Computed values

r²SCAN run on interfacial Mo in the Ir(111)/SiO₂(0001) coincidence interface (crystalline SiO₂, α-quartz structure, O-terminated), solute coverage 1 atom per 0.83 nm², 13:4 coincidence cell, 13.9° rotation, SiO₂ strained -0.4% and -0.4% (remark: this method missed its lab check; an idealized interface, with no sites tried inside the SiO2; the partner has distorted; the fracture surfaces are metastable; the bare oxygen-rich face may have a lower form) finished: Rice-Wang change in cleavage work per impurity atom (negative when embrittling), impurity left on the Ir side of the cleaved interface = 0.81 eV, Δ(2γ_int), solute on the Ir fracture surface = 0.16 J/m²
r²SCAN run on Ru segregant at the coincidence interface between Ir(111) and β-Si₃N₄(0001), solute coverage 1 atom per 1.60 nm², 25:3 coincidence cell, 30° rotation, Si₃N₄ strained 3.2% and 3.2% (remark: this method missed its lab check; an idealized interface, with no sites tried inside the Si3N4; the fracture surfaces are metastable) finished: Rice-Wang change in cleavage work per impurity atom (negative when embrittling), impurity left on the Ir side of the cleaved interface = -0.04 eV, Δ(2γ_int), solute on the Ir fracture surface = 0.00 J/m²
RPBE run on interstitial C at the coincidence interface of Si-terminated NiSi2(111) with O-terminated α-quartz SiO2(0001), solute coverage 1 atom per 0.88 nm², 7:4 coincidence cell, 19.1° rotation, SiO₂ strained 2.4% and 2.4% (remark: the same calculation in r2SCAN missed its lab check; an idealized interface, with no sites tried inside the SiO2; the partner has distorted; the conductor would break within itself first; the bare oxygen-rich face may have a lower form) finished: change in Griffith work of interfacial separation per solute atom (Rice-Wang, negative if embrittling), solute on the NiSi₂ fracture surface = -0.15 eV
GGA-PBEsol run on Cu replacing Ta at the (112̄1) twin boundary in TaN with the WC structure, 1 solute atom per 0.66 nm² (remark: not checked against measurements) finished: Rice-Wang strengthening energy per solute atom (positive = strengthening, negative = embrittling), solute in its most stable site on either fracture surface = -2.96 eV
RPBE run on scandium at the Σ5 (001) twist grain boundary in face-centered cubic copper, 1 solute atom per 0.64 nm² (remark: only its sign in r2SCAN was checked against measurements; may depend strongly on the coverage) finished: Rice-Wang strengthening energy per solute atom (positive = strengthening, negative = embrittling), solute in its most stable site on either fracture surface = 0.28 eV
RPBE run on Y-doped Σ5 (210)[001] symmetric tilt grain boundary of bcc Mo, 1 solute atom per 0.89 nm² (remark: only its sign in r2SCAN was checked against measurements) finished: Rice-Wang strengthening energy per solute atom (positive = strengthening, negative = embrittling), solute in its most stable site on either fracture surface = -1.90 eV
GGA-PBEsol run on germanium at the coincidence-lattice interface of ruthenium (0001) with the titanium-terminated (111) face of TiN, solute coverage 1 atom per 1.01 nm², 16:13 coincidence cell, 13.9° rotation, TiN strained 0.3% and 0.3% (remark: the same calculation in r2SCAN missed its lab check; an idealized interface, with no sites tried inside the TiN; the conductor would break within itself first) finished: Rice-Wang change in cleavage work per impurity atom (negative when embrittling), impurity left on the Ru side of the cleaved interface = -0.95 eV
GGA-PBEsol run on P at the Cu(111)/Al-terminated wurtzite AlN(0001) coincidence interface, solute coverage 1 atom per 0.72 nm², 13:9 coincidence cell, 13.9° rotation, AlN strained -2.2% and -2.2% (remark: the same calculation in r2SCAN missed its lab check; an idealized interface, with no sites tried inside the AlN; the conductor would break within itself first) finished: Rice-Wang change in cleavage work per impurity atom (negative when embrittling), impurity left on the Cu side of the cleaved interface = -0.16 eV
RPBE run on Mn at the coincidence boundary between Cu (111) and Mo (110), solute coverage 1 atom per 1.11 nm², 10:8 coincidence cell, 5.3° rotation, Mo strained 0.3% and -1.7% (remark: the same calculation in r2SCAN missed its lab check; an idealized interface, with no sites tried inside the Mo; the conductor would break within itself first) finished: Rice-Wang change in cleavage work per impurity atom (negative when embrittling), impurity left on the Cu side of the cleaved interface = 0.26 eV
GGA-PBEsol run on Ti substituting for W at the coincidence interface of tetragonal WSi2(110) with Ti-terminated TiN(111), solute coverage 1 atom per 0.71 nm², 4:9 coincidence cell, 0.2° rotation, TiN strained 1.2% and 0.4% (remark: the same calculation in r2SCAN missed its lab check; an idealized interface, with no sites tried inside the TiN; the conductor would break within itself first) finished: change in Griffith work of interfacial separation per solute atom (Rice-Wang, negative if embrittling), solute on the TiN fracture surface = 2.49 eV
RPBE run on oxygen at the coincidence interface joining Ru(0001) to β-Si₃N₄(0001), solute coverage 1 atom per 1.58 nm², 25:3 coincidence cell, 30° rotation, Si₃N₄ strained 2.6% and 2.6% (remark: the same calculation in r2SCAN missed its lab check; an idealized interface, with no sites tried inside the Si3N4; the fracture surfaces are metastable; includes a transfer of charge that parted faces wouldn't have) finished: change in Griffith work of interfacial separation per solute atom (Rice-Wang, negative if embrittling), solute on the Si₃N₄ fracture surface = 0.66 eV
r²SCAN run on Al substituting for Mo at the coincidence interface of tetragonal MoSi2(110) with Ti(0001), one solute atom per 0.71 nm², matched at 4:9 surface cells, rotated by 0.1°, Ti strained by 2.8% and 2.5% (remark: this method missed its lab check; an idealized interface, with no sites tried inside the Ti; the conductor would break within itself first) finished: Rice-Wang change in cleavage work per impurity atom (negative when embrittling), impurity left on the Ti side of the cleaved interface = 0.50 eV, Δ(2γ_int), solute on the Ti fracture surface = 0.11 J/m²
rev-vdW-DF2 run on Mo(110)/double-layer graphene coincidence interface containing N, 1 solute atom/1.12 nm², supercell matching 16:22 surface cells, rotation θ = 6.2°, ε(graphene) = -0.1%, -2.6% (remark: the same calculation in r2SCAN missed its lab check; an idealized interface, with no sites tried inside the graphene) finished: segregation-induced change in the ideal work of separation per solute atom left on the graphene side (Rice-Wang, negative = embrittling) = 5.02 eV
GGA-PBEsol run on substitutional Sn on the Al site at the Σ3 (112)[11̄0] symmetric tilt grain boundary of CsCl-type IrAl, 1 solute atom per 0.88 nm² (remark: not checked against measurements) finished: Rice-Wang strengthening energy per solute atom (positive = strengthening, negative = embrittling), solute in its most stable site on either fracture surface = -2.15 eV
RPBE run on copper at the coincidence-lattice interface of molybdenum (110) with the nitrogen-terminated (0001) face of WC-type TaN, solute coverage 1 atom per 1.05 nm², 15:14 coincidence cell, 0.4° rotation, TaN strained 1.4% and -0.7% (remark: the same calculation in r2SCAN missed its lab check; an idealized interface, with no sites tried inside the TaN; the fracture surfaces are metastable) finished: change in Griffith work of interfacial separation per solute atom (Rice-Wang, negative if embrittling), solute on the TaN fracture surface = -0.09 eV
GGA-PBEsol run on F at the coincidence-site interface formed by Ru(0001) and 3C-SiC(111) with Si termination, solute coverage 1 atom per 0.76 nm², 4:3 coincidence cell, 30° rotation, SiC strained 1.4% and 1.4% (remark: the same calculation in r2SCAN missed its lab check; an idealized interface, with no sites tried inside the SiC) finished: Rice-Wang change in cleavage work per impurity atom (negative when embrittling), impurity left on the Ru side of the cleaved interface = -2.44 eV
r²SCAN run on Al-doped Σ5 (210)[001] symmetric tilt grain boundary of bcc W, 1 solute atom per 0.90 nm² (remark: only its sign was checked against measurements) finished: Rice-Wang strengthening energy per solute atom (positive = strengthening, negative = embrittling), solute in its most stable site on either fracture surface = -1.12 eV, change in work of separation per unit area (solute at its most stable site on either fracture surface) = -0.20 J/m²
GGA-PBEsol run on S on the Al site at the coincidence interface between RuAl(110) and N-terminated TiN(111), solute coverage 1 atom per 1.64 nm², 13:21 coincidence cell, 11.3° rotation, TiN strained 1.7% and -1.2% (remark: the same calculation in r2SCAN missed its lab check; an idealized interface, with no sites tried inside the TiN) finished: change in Griffith work of interfacial separation per solute atom (Rice-Wang, negative if embrittling), solute on the TiN fracture surface = 1.72 eV
GGA-PBEsol run on substitutional Ni on the W sublattice at the (211) twin boundary in C11b WSi₂, 1 solute atom per 0.85 nm² (remark: not checked against measurements) finished: Rice-Wang strengthening energy per solute atom (positive = strengthening, negative = embrittling), solute in its most stable site on either fracture surface = -1.78 eV
RPBE run on Mg at the Al Σ11 (332) symmetric tilt GB with [11̄0] tilt axis (fcc), 1 solute atom per 1.12 nm² (remark: only its sign in r2SCAN was checked against measurements) finished: Rice-Wang strengthening energy per solute atom (positive = strengthening, negative = embrittling), solute in its most stable site on either fracture surface = -0.21 eV
RPBE run on W substituting for Ru at the Σ5 (210)[001] symmetric tilt grain boundary in CsCl-type RuAl, one solute atom per 1.19 nm² (remark: not checked against measurements) finished: Rice-Wang strengthening energy per solute atom (positive = strengthening, negative = embrittling), solute in its most stable site on either fracture surface = -0.41 eV
GGA-PBEsol run on Mo at the coincidence interface of Cu(111) with Ti-terminated TiN(111), one solute atom per 0.66 nm², matched at 4:3 surface cells, rotated by 30°, TiN strained by -2.4% and -2.4% (remark: the same calculation in r2SCAN missed its lab check; an idealized interface, with no sites tried inside the TiN; the conductor would break within itself first) finished: change in Griffith work of interfacial separation per solute atom (Rice-Wang, negative if embrittling), solute on the TiN fracture surface = 1.31 eV
GGA-PBEsol run on NiAl (CsCl prototype), Σ5 (210)[001] symmetric tilt GB, Ti on Al site, 1 solute atom per 0.73 nm² (remark: not checked against measurements) finished: Rice-Wang change in cleavage work per impurity atom (negative when embrittling), impurity left in place on cleavage = 0.60 eV
r2SCAN+rVV10 run on interstitial O at the coincidence interface of C54 TiSi2(001) with two sheets of graphene, one solute per 0.59 nm², 1:4 surface-cell ratio, relative rotation 0.1°, graphene under -2.8% and -3.4% strain, lattice constants a < b < c (remark: the same calculation in r2SCAN missed its lab check; an idealized interface, with no sites tried inside the graphene; on the faces it's nearly two separate defects; the fracture surfaces are metastable) finished: change in Griffith work of interfacial separation per solute atom (Rice-Wang, negative if embrittling), solute on the TiSi₂ fracture surface = -0.64 eV, solute-induced change in the work of separation per unit area, with the solute left on the TiSi₂ fracture surface = -0.17 J/m²